Calculated properties

We ran DFT-r2SCAN on Fe2CoPd3 (space group Cmmm) and found that its formation energy is -0.09 eV/atom.
When Nb7S12 (space group C2/m) is calculated with r2SCAN+rVV10 (remark: metallic, and in good metals electrons carry most of the heat), the bulk over shear modulus is 2.03, the longitudinal sound speed is 4.77 km/s, the transverse sound speed is 2.60 km/s, the mean sound speed is 2.90 km/s, the Debye temperature is 325 K and the minimum lattice thermal conductivity is 0.78 W/(m K).
When Y2MgSe3 (space group I4/mmm) is calculated with DFT-r2SCAN, the electrons per atom (filled shells, Y 4d) is 2.2, the electrons per atom (filled shells, Se 4p) is 4.9 and the band centre from the Fermi level (filled shells, Se 4p) is -4.80 eV.
When Zr2Ag (space group Cmcm) is calculated with DFT-r2SCAN, the mean Bader basin volume (Zr) is 20.0 Å³ and the mean Bader basin volume (Ag) is 23.1 Å³.